Computed values

Ge on Zr's site in monoclinic ZrO2 [P21/c] (charge +1, spin 1/2, about C1 symmetry, nucleus: Zr with 7 O at 2.02 to 2.29 Å, 2.14 Å from the atom with the most spin) was studied in HSE06 (remark: the isotropic part is numerically unsure by about 3 MHz; the isotropic part lacks core polarization), where its isotropic hyperfine parameter a for zirconium-91 equals 12.5 MHz. A Zr vacancy in ordered Hf0.5Zr0.5O2 [#7] (polar orthorhombic phase, Hf and Zr in alternate (001) planes, charge -3, spin 1/2, about C1 symmetry, nucleus: Zr with 7 O at 2.01 to 2.28 Å, 2.13 Å from the atom with the most spin) was studied in PBEsol on HSE06 geometries (remark: this charge is never the stable one; the isotropic part is numerically unsure by about 3 MHz; the isotropic part lacks core polarization), where its isotropic hyperfine parameter a for zirconium-91 equals 9.34 MHz.